c-Zr3N4 in I-43d
functional: rev-vdW-DF2
calculated smallest direct gap: 0.666 eV
experiment: band gap 1.6 eV (cubic (c-Zr3N4))

γ-Mg2GeO4, ε = +3.6% along [001], all other strain components zero
functional: r²SCAN
calculated smallest direct gap: 3.772 eV
experiment: Mg2GeO4 (spinel, Fd-3m): optical gap 5.1 eV (film, spectroscopic ellipsometry)

SrS2 in I4/mcm
functional: HSE06
calculated smallest direct gap: 2.971 eV

Cs4BeBi2 in R-3m
functional: r²SCAN
calculated smallest direct gap: 1.161 eV

SrMg2Bi2 in I4/mmm, (001) plane strained biaxially by +2%
functional: MN12-SX
calculated smallest direct gap: 0.714 eV

AgPS in Pnma, (001) plane strained biaxially by -2.4%
functional: r²SCAN
calculated smallest direct gap: 0.622 eV

Sn2SiS2Se4 in P3m1
functional: r2SCAN+D3(BJ)
calculated smallest direct gap: 0.949 eV

Ti3SnO8 in P-43m
functional: HSE12s+SOC
calculated smallest direct gap: 4.457 eV

Ag2ZnI4 in P-42m
functional: HSE06
calculated smallest direct gap: 3.074 eV

AlInTeS5 in P1
functional: LDA
calculated smallest direct gap: 1.601 eV

ordered GaP0.8Sb0.2 in Imm2, ε_biax = +1% in the (100) plane, all other strains zero
functional: PBEsol
calculated smallest direct gap: 0.515 eV

LiO2Cl in C2/c
functional: LDA
calculated smallest direct gap: 2.274 eV

tetragonal BaMoO4, +2.4% [100] uniaxial strain
functional: mBJ
calculated smallest direct gap: 4.703 eV
experiment: unstrained BaMoO4 (scheelite, I41/a): optical gap 4.5 eV (powder, ball-milled 5 h at 500 rpm, crystallite size 24 nm, UV-Vis absorption)

Sr2CdSe3 in Immm
functional: r²SCAN
calculated smallest direct gap: 1.943 eV

Mg4GeTe3S2 in Cm
functional: r²SCAN
calculated smallest direct gap: 0.980 eV

Ag2CdGeSe2Te2 in C2
functional: M06-SX
calculated smallest direct gap: 0.865 eV